At the PBE0@PBE level, a (100)-oriented Al$_2$GaInN$_4$ surface (I$\bar{4}$, No. 82) (film thickness 9.0 Å) shows an electron affinity of 3.75 eV.

According to DFT-PBEsol, Tl$_2$Au (I4/mcm, No. 140) has a lattice constant a of 7.192 Å, a lattice constant c of 5.631 Å, a density of 13.81 g/cm³, a mean distance to the nearest neighbour of 2.983 Å and a shortest distance between two atoms of 2.815 Å. In experiments on it, a = 7.07, c = 5.55 Å (CuAl2 type (C16), metastable, splat cooled).

According to HSE06@PBE, Al2PAs (P-4m2) has a theoretical widest gap near the Fermi level of 1.933 eV and a theoretical gap between filled and empty levels of 1.933 eV.

At the DFT-PBE level, Ti$_3$ScN$_4$ (Pm$\bar{3}$m, No. 221) shows a density of 5.067 g/cm³, a mean distance to the nearest neighbour of 2.156 Å, a lattice constant a of 4.312 Å, a mean distance from Sc to its 6 nearest neighbours of 2.156 Å and a mean distance from Ti to its 6 nearest neighbours of 2.156 Å.